Computed values

At the DFT-PBEsol level, ordered BaZr0.5Ti0.5S3 (Fm-3m, cubic) shows a polycrystalline shear modulus in the Voigt-Reuss-Hill approximation of 40.05 GPa, a Hill-averaged Young's modulus of 102.9 GPa, an elastic stiffness constant C11 of 146.2 GPa, an elastic stiffness constant C12 of 46.38 GPa, an elastic stiffness constant C44 of 34.55 GPa and a Poisson's ratio νH in the Hill approximation of 0.285.
According to DFT-PBEsol, ScPO3 (R3m) has a maximum phonon frequency at Γ (simulation cell) of 866.5 1/cm.